When rhombohedral CsLi₂SbBr₆ (space group No. 148) is calculated with PET-MAD-S 1.6 (machine-learned potential) (remark: without LO-TO splitting), the highest Γ-point phonon frequency is 250 cm⁻¹.